DFT results

Within BLYP, a neutral missing Al atom (VAl) (site 2 of 4) in monoclinic Al8HfSc3 [Cm] (relative to the pure elements, supercell of 36 atoms) (remark: doubtful: it includes the strain energy of another functional's geometry) is found to have a defect formation enthalpy ΔHf of 1.5 eV.
Within DFT-LDA, a neutral Se antisite on the Te site (SeTe) (site 4 of 4) in trigonal Zn5MgSe2Te4 [P3m1] (relative to the pure elements, supercell of 36 atoms) (remark: doubtful: it includes the strain energy of another functional's geometry) is found to have a defect formation enthalpy ΔHf of -0.5 eV.